p(2×2) asymmetric-dimer phase of bare Si(100), band of the antisymmetric deformation of CH3 bonded to C (mixed with the antisymmetric deformation of CH3 bonded to N; scissor of CH2 bonded to C and N; 8 modes per cell) at the reacting site after the step Hf(NEtMe)4 → Hf(NEtMe)3* + NEtMe*, cell area 1.2 nm²
functional: PBEsol
remark: not checked against measurements; the product may have lower forms
infrared intensity (per cell, field normal to the surface): 2.3 km/mol